Computed values

compound  space group  method  result
TiRhCu4  F-43m  DFT-r2SCAN  a 6.700 angstrom; density 8.943 g/cm^3; average nearest-neighbour interatomic distance 2.503 angstrom; average distance from Ti to its 16 nearest neighbors 2.809 angstrom
Ni5Cu  P-6m2  DFT-PBEsol  average volume per atom 10.5 Å³/atom